Formula, Symmetry, System, Method, Remark, Result
rhombohedral Au2CuSn, "R3m, #160", -, rev-vdW-DF2, -, enthalpy of formation -0.03 eV atom⁻¹
monoclinic ordered Sn0.875Ge0.125, "Cm, #8", at 4 GPa, DFT (PBEsol), -, electronic density of states near the Fermi level (within about 0.2 eV) 0.080 states/eV per atom
TaBiV2O10, Amm2, -, DFT (PBEsol), -, theoretical band-gap energy 1.04 eV
tetragonal RhIr2Al3, "P4/mmm, #123", -, r2SCAN meta-GGA, -, electron-phonon resistivity at 300 K 5.2 micro-ohm cm
tetragonal Ti2Ir2NiCuAl2, "P-4m2, #115", -, HSE06 hybrid DFT, -, electronic density of states near the Fermi level (within about 0.2 eV) 0.537 states/eV per atom
orthorhombic Ti2Ni3Pd3, "C222, #21", -, PET-OMat-S (machine-learned potential), -, mean atomic volume 13.5 A^3/atom
ZrPtSn, F-43m, -, DFT (PBEsol), -, ν (Hill average) 0.299; polycrystalline P-wave velocity 4.770 km s⁻¹; transverse acoustic velocity vT in polycrystalline form 2.555 km s⁻¹; Debye temperature (elastic) 306.9 K
trigonal ordered KSe0.25S0.75, "P3m1, #156", -, HSE06 hybrid DFT, doubtful: it includes the strain energy of another functional's geometry, "energy of mixing ΔE_mix (reference states: KS and KSe, both in space group P63/mmc) 6.010 meV per atom"
ScCa2BiO6, R3, +1.12% shear strain between [0001] and [11-20], M06-SX, -, theoretical smallest direct gap 4.583 eV
tetragonal CsCaP, "P4/nmm, #129", at 4 GPa, r2SCAN meta-GGA, -, ε(0) 9.8
cubic magnesium hexafluorogermanate, "Fm-3m, #225", -, r2SCAN meta-GGA, -, lowest optical phonon frequency at Γ (imaginary shown as negative) -59.88 1/cm; direction-averaged optical dielectric constant 1.877; direction-averaged n(0) 1.370; optical birefringence (extraordinary minus ordinary) 0.000
Sr2ZnAsBi, P21/m, on the lattice of Sr2ZnPBi, HSE06 hybrid DFT, -, theoretical band-gap energy 0.73 eV